crystal  theory  remark  result
amorphous Ge35As17Te48  r2SCAN+rVV10  a learned potential made the glass  harmonic lattice specific heat C_V at 500 K 0.248 J/g·K; harmonic lattice specific heat C_V at 600 K 0.249 J/g·K
amorphous (Al2O3)0.281(SnO2)0.519(In2O3)0.2  r2SCAN+rVV10  a learned potential made the glass  harmonic lattice specific heat C_V at 500 K 0.532 J/g·K; harmonic lattice specific heat C_V at 600 K 0.553 J/g·K
amorphous Si78B22 oxynitride with 43% N  r2SCAN+rVV10  a learned potential made the glass  harmonic lattice specific heat C_V at 100 K 0.211 J/g·K; harmonic lattice specific heat C_V at 150 K 0.365 J/g·K; harmonic lattice specific heat C_V at 200 K 0.505 J/g·K; harmonic lattice specific heat C_V at 250 K 0.627 J/g·K; harmonic lattice specific heat C_V at 300 K 0.732 J/g·K; harmonic lattice specific heat C_V at 400 K 0.895 J/g·K
amorphous (TiO2)0.857(La2O3)0.143  r2SCAN+rVV10  a learned potential made the glass  harmonic lattice specific heat C_V at 500 K 0.633 J/g·K; harmonic lattice specific heat C_V at 600 K 0.655 J/g·K
amorphous (HfO2)0.73(TiO2)0.27  r2SCAN+rVV10  a learned potential made the glass  harmonic lattice specific heat C_V at 500 K 0.379 J/g·K; harmonic lattice specific heat C_V at 600 K 0.393 J/g·K
amorphous Fe63Cr27B10 (at.%)  DFT-r2SCAN  a learned potential made the glass  harmonic lattice specific heat C_V at 500 K 0.475 J/g·K; harmonic lattice specific heat C_V at 600 K 0.481 J/g·K
amorphous (SnO2)0.52(ZnO)0.28(GeO2)0.2  r2SCAN+rVV10  a learned potential made the glass  harmonic lattice specific heat C_V at 500 K 0.494 J/g·K; harmonic lattice specific heat C_V at 600 K 0.511 J/g·K
amorphous Zr46Sc22Hf18Al14 oxide  r2SCAN+rVV10  a learned potential made the glass  harmonic lattice specific heat C_V at 100 K 0.165 J/g·K; harmonic lattice specific heat C_V at 150 K 0.265 J/g·K; harmonic lattice specific heat C_V at 200 K 0.344 J/g·K; harmonic lattice specific heat C_V at 250 K 0.403 J/g·K; harmonic lattice specific heat C_V at 300 K 0.446 J/g·K; harmonic lattice specific heat C_V at 400 K 0.501 J/g·K
amorphous Fe45Co15Ta13B27 (at.%)  DFT-r2SCAN  a learned potential made the glass  harmonic lattice specific heat C_V at 500 K 0.382 J/g·K; harmonic lattice specific heat C_V at 600 K 0.389 J/g·K
amorphous C64Si36 at 2.861 g/cm³  r2SCAN+rVV10  a learned potential made the glass  harmonic lattice specific heat C_V at 500 K 1.05 J/g·K; harmonic lattice specific heat C_V at 600 K 1.13 J/g·K
amorphous (Ta2O5)0.673(Al2O3)0.145(ZrO2)0.182  r2SCAN+rVV10  a learned potential made the glass  harmonic lattice specific heat C_V at 500 K 0.389 J/g·K; harmonic lattice specific heat C_V at 600 K 0.404 J/g·K
amorphous Si95Zn5 oxide  r2SCAN+rVV10  a learned potential made the glass  harmonic lattice specific heat C_V at 100 K 0.259 J/g·K; harmonic lattice specific heat C_V at 150 K 0.404 J/g·K; harmonic lattice specific heat C_V at 200 K 0.526 J/g·K; harmonic lattice specific heat C_V at 250 K 0.629 J/g·K; harmonic lattice specific heat C_V at 300 K 0.716 J/g·K; harmonic lattice specific heat C_V at 400 K 0.850 J/g·K
amorphous Si0.59Mg0.28Zr0.08Y0.05O1.34N0.237  r2SCAN+rVV10  a learned potential made the glass  harmonic lattice specific heat C_V at 100 K 0.235 J/g·K; harmonic lattice specific heat C_V at 150 K 0.383 J/g·K; harmonic lattice specific heat C_V at 200 K 0.506 J/g·K; harmonic lattice specific heat C_V at 250 K 0.605 J/g·K; harmonic lattice specific heat C_V at 300 K 0.686 J/g·K; harmonic lattice specific heat C_V at 400 K 0.802 J/g·K
amorphous In2O3–SnO2–ZnO (22.7 mol% In2O3, 44.2 mol% SnO2, 33.1 mol% ZnO)  r2SCAN+rVV10  a learned potential made the glass  harmonic lattice specific heat C_V at 100 K 0.173 J/g·K; harmonic lattice specific heat C_V at 150 K 0.252 J/g·K; harmonic lattice specific heat C_V at 200 K 0.313 J/g·K; harmonic lattice specific heat C_V at 250 K 0.357 J/g·K; harmonic lattice specific heat C_V at 300 K 0.389 J/g·K; harmonic lattice specific heat C_V at 400 K 0.429 J/g·K
amorphous Sb35Te65 (at.%)  r2SCAN+rVV10  a learned potential made the glass  harmonic lattice specific heat C_V at 100 K 0.170 J/g·K; harmonic lattice specific heat C_V at 150 K 0.185 J/g·K; harmonic lattice specific heat C_V at 200 K 0.190 J/g·K; harmonic lattice specific heat C_V at 250 K 0.193 J/g·K; harmonic lattice specific heat C_V at 300 K 0.195 J/g·K; harmonic lattice specific heat C_V at 400 K 0.196 J/g·K
amorphous Ge19Te74S7 (at.%)  r2SCAN+rVV10  a learned potential made the glass  harmonic lattice specific heat C_V at 500 K 0.223 J/g·K; harmonic lattice specific heat C_V at 600 K 0.224 J/g·K
amorphous Fe81B10C9  DFT-r2SCAN  a learned potential made the glass  harmonic lattice specific heat C_V at 500 K 0.497 J/g·K; harmonic lattice specific heat C_V at 600 K 0.505 J/g·K
amorphous Co69Y24B7 (at.%)  DFT-r2SCAN  a learned potential made the glass  harmonic lattice specific heat C_V at 100 K 0.237 J/g·K; harmonic lattice specific heat C_V at 150 K 0.303 J/g·K; harmonic lattice specific heat C_V at 200 K 0.336 J/g·K; harmonic lattice specific heat C_V at 250 K 0.355 J/g·K; harmonic lattice specific heat C_V at 300 K 0.367 J/g·K; harmonic lattice specific heat C_V at 400 K 0.379 J/g·K
amorphous La51Al34Zr15 oxide  r2SCAN+rVV10  a learned potential made the glass  harmonic lattice specific heat C_V at 500 K 0.484 J/g·K; harmonic lattice specific heat C_V at 600 K 0.500 J/g·K
amorphous Fe68Ni14Si2B16 (at.%)  DFT-r2SCAN  a learned potential made the glass  harmonic lattice specific heat C_V at 100 K 0.234 J/g·K; harmonic lattice specific heat C_V at 150 K 0.333 J/g·K; harmonic lattice specific heat C_V at 200 K 0.390 J/g·K; harmonic lattice specific heat C_V at 250 K 0.426 J/g·K; harmonic lattice specific heat C_V at 300 K 0.448 J/g·K; harmonic lattice specific heat C_V at 400 K 0.474 J/g·K
amorphous (Al2O3)0.429(ZrO2)0.571  r2SCAN+rVV10  a learned potential made the glass  harmonic lattice specific heat C_V at 100 K 0.191 J/g·K; harmonic lattice specific heat C_V at 150 K 0.321 J/g·K; harmonic lattice specific heat C_V at 200 K 0.431 J/g·K; harmonic lattice specific heat C_V at 250 K 0.518 J/g·K; harmonic lattice specific heat C_V at 300 K 0.584 J/g·K; harmonic lattice specific heat C_V at 400 K 0.672 J/g·K
amorphous (TiO2)0.684(La2O3)0.316  r2SCAN+rVV10  a learned potential made the glass  harmonic lattice specific heat C_V at 500 K 0.518 J/g·K; harmonic lattice specific heat C_V at 600 K 0.533 J/g·K
amorphous Hf0.75Si0.25O0.8N0.8  r2SCAN+rVV10  a learned potential made the glass  harmonic lattice specific heat C_V at 100 K 0.117 J/g·K; harmonic lattice specific heat C_V at 150 K 0.171 J/g·K; harmonic lattice specific heat C_V at 200 K 0.215 J/g·K; harmonic lattice specific heat C_V at 250 K 0.251 J/g·K; harmonic lattice specific heat C_V at 300 K 0.278 J/g·K; harmonic lattice specific heat C_V at 400 K 0.316 J/g·K
amorphous Sb37S63  r2SCAN+rVV10  a learned potential made the glass  harmonic lattice specific heat C_V at 100 K 0.233 J/g·K; harmonic lattice specific heat C_V at 150 K 0.292 J/g·K; harmonic lattice specific heat C_V at 200 K 0.324 J/g·K; harmonic lattice specific heat C_V at 250 K 0.342 J/g·K; harmonic lattice specific heat C_V at 300 K 0.353 J/g·K; harmonic lattice specific heat C_V at 400 K 0.365 J/g·K
amorphous Zn62In17Ge15Ga6 oxide  r2SCAN+rVV10  a learned potential made the glass  harmonic lattice specific heat C_V at 500 K 0.536 J/g·K; harmonic lattice specific heat C_V at 600 K 0.552 J/g·K
amorphous (SiO2)0.91(SrO)0.09  r2SCAN+rVV10  a learned potential made the glass  harmonic lattice specific heat C_V at 100 K 0.256 J/g·K; harmonic lattice specific heat C_V at 150 K 0.394 J/g·K; harmonic lattice specific heat C_V at 200 K 0.509 J/g·K; harmonic lattice specific heat C_V at 250 K 0.605 J/g·K; harmonic lattice specific heat C_V at 300 K 0.686 J/g·K; harmonic lattice specific heat C_V at 400 K 0.811 J/g·K
amorphous Al68Mg32 oxide  r2SCAN+rVV10  a learned potential made the glass  harmonic lattice specific heat C_V at 500 K 1.04 J/g·K; harmonic lattice specific heat C_V at 600 K 1.09 J/g·K
amorphous B58Si42 oxynitride with 7% N  r2SCAN+rVV10  a learned potential made the glass; the cells have voids  harmonic lattice specific heat C_V at 500 K 1.09 J/g·K; harmonic lattice specific heat C_V at 600 K 1.18 J/g·K
amorphous Pd81Cu5Si14 (at.%)  DFT-r2SCAN  a learned potential made the glass  harmonic lattice specific heat C_V at 500 K 0.262 J/g·K; harmonic lattice specific heat C_V at 600 K 0.264 J/g·K
amorphous As24S76  r2SCAN+rVV10  a learned potential made the glass  harmonic lattice specific heat C_V at 100 K 0.319 J/g·K; harmonic lattice specific heat C_V at 150 K 0.409 J/g·K; harmonic lattice specific heat C_V at 200 K 0.466 J/g·K; harmonic lattice specific heat C_V at 250 K 0.501 J/g·K; harmonic lattice specific heat C_V at 300 K 0.524 J/g·K; harmonic lattice specific heat C_V at 400 K 0.550 J/g·K
amorphous La53Ti47 oxide  r2SCAN+rVV10  a learned potential made the glass  harmonic lattice specific heat C_V at 500 K 0.498 J/g·K; harmonic lattice specific heat C_V at 600 K 0.512 J/g·K
amorphous Hf0.6Al0.4O0.72N0.72  r2SCAN+rVV10  a learned potential made the glass  harmonic lattice specific heat C_V at 100 K 0.120 J/g·K; harmonic lattice specific heat C_V at 150 K 0.183 J/g·K; harmonic lattice specific heat C_V at 200 K 0.236 J/g·K; harmonic lattice specific heat C_V at 250 K 0.279 J/g·K; harmonic lattice specific heat C_V at 300 K 0.311 J/g·K; harmonic lattice specific heat C_V at 400 K 0.354 J/g·K